Crystal  Functional  Remark  Result
Ru monomer at a close-packed step on Pt(100)  transition-state theory on RPBE with r2SCAN+rVV10's prefactor  the same calculation in r2SCAN+rVV10 missed its lab check on barriers  hop frequency per pathway along the bottom of the step at 25 °C 0.16 s⁻¹; hop frequency per pathway along the bottom of the step at 100 °C 80 s⁻¹; hop frequency per pathway along the bottom of the step at 250 °C 99000 s⁻¹; hop frequency per pathway along the bottom of the step at 400 °C 5.1e+06 s⁻¹
single Ag adatom at an A step (with a square microfacet) of Cu(111)  transition-state theory on RPBE with r2SCAN+rVV10's prefactor  the same calculation in r2SCAN+rVV10 missed its lab check on barriers; only a scale, as the barrier is under 3 kT  hop frequency per pathway along the bottom of the step at 400 °C 1.3e+11 s⁻¹
a single Rh adatom at a close-packed step of Ag(100)  transition-state theory on r2SCAN+rVV10  this method missed its lab check on barriers; the adatom is metastable, as it's lower once it enters or rearranges the surface  hop frequency per pathway along the bottom of the step at 25 °C 7900 s⁻¹; hop frequency per pathway along the bottom of the step at 100 °C 440000 s⁻¹; hop frequency per pathway along the bottom of the step at 250 °C 4.4e+07 s⁻¹; hop frequency per pathway along the bottom of the step at 400 °C 5.6e+08 s⁻¹
one Sb adatom at the triangular-microfaceted B step of the Au(111) surface  transition-state theory on RPBE with r2SCAN+rVV10's prefactor  the same calculation in r2SCAN+rVV10 missed its lab check on barriers  hop frequency per pathway along the bottom of the step at 25 °C 3.5e+06 s⁻¹; hop frequency per pathway along the bottom of the step at 100 °C 4.7e+07 s⁻¹; hop frequency per pathway along the bottom of the step at 250 °C 9.1e+08 s⁻¹; hop frequency per pathway along the bottom of the step at 400 °C 4.7e+09 s⁻¹